Calculated properties

HSE06 predicts that CaMgLuWO6 (Cm) has a computed Eg of 0.00 eV.

PBEsol+DMFT predicts that MoCo2 (Cmcm) (at 20 GPa) has a computed Eg of 0.00 eV.